compound & functional & remark & Y 3d5/2 binding energy (interior line, about 4 Å deep, referenced to the vacuum level, calibrated to one measured line) [eV] \\
\hline
pristine bixbyite-type Y$_2$O$_3$(111) & r²SCAN ΔSCF on r²SCAN+rVV10 geometries & its lab check passed, but had no case like this; its calibration, in a metal, may not carry over & 160.76 \\